Computed values

crystal	symmetry	system	theory	remark	result
monoclinic Dy<sub>3</sub>SbO<sub>3</sub>	C2/m	-	r2SCAN+rVV10	-	volume 18.3 Å³/atom
trigonal Sc<sub>3</sub>Mg<sub>2</sub>Tc	P-3m1	-	r2SCAN+rVV10	-	formation energy -0.06 eV/atom
NiZr2N2	I4/mmm	-	DFT-r2SCAN	-	bulk modulus 240 GPa
orthorhombic Al<sub>4</sub>SiC<sub>4</sub>	Pnma	(102) face	DFT-r2SCAN	-	surface energy 2.04 J/m2
orthorhombic cesium tellurate	Pnma	-	HSE06+D3	-	calculated least direct gap 5.07 eV; calculated band gap with spin-orbit coupling 5.08 eV; density 4.71 g/cm³; energy above competing phases -94 meV/atom
PbCd6O8	Fm-3m	-	DFT-r2SCAN	-	formation energy -1.19 eV/atom
HfMnSi2	Pbam	(110) surface	DFT-r2SCAN	-	work function 3.97 eV
L12 lanthanum tristannide	-	(211) face	DFT-r2SCAN	-	surface energy 0.63 J/m2
orthorhombic NaScSnO<sub>4</sub>	Pmc2<sub>1</sub>	-	r2SCAN+rVV10	-	density-of-states mass of the electrons 0.41 mₑ; density-of-states mass of the holes 8.22 mₑ; electrons' least distance to the next band, among the states near their edge 0.87 eV; electron mass in the lightest direction 0.37 mₑ; electron mass in the heaviest direction 0.47 mₑ; distance from the electrons' edge to the other spin's 0.00 eV
tetragonal HfSeI	P4<sub>2</sub>/mmc	(001) face	DFT-r2SCAN	-	ionization energy 4.38 eV
rhombohedral TlAuO<sub>2</sub>	R-3m	-	DFT-r2SCAN	-	shear modulus 19 GPa; Young's modulus 53 GPa
Ni₄SmSn₂ (100)	I4/mcm, no. 140	-	RPBE	on (100), C next to Sm, H to Ni	energy of CH4's fragments side by side in RPBE -0.07 eV